First-principles data

According to LAK, ZrSnPtSe4S2 [Cm] (remark: doubtful: it includes the strain energy of another functional's geometry) has an energy of mixing ΔE_mix (reference states: ZrSnPtS6 and ZrSnPtSe6, both in space group Cm) of 0.738 meV/atom.

According to MS1, ZrSnPtSe5S [Cm] (remark: doubtful: it includes the strain energy of another functional's geometry) has an energy of mixing ΔE_mix (reference states: ZrSnPtS6 and ZrSnPtSe6, both in space group Cm) of 7.502 meV/atom.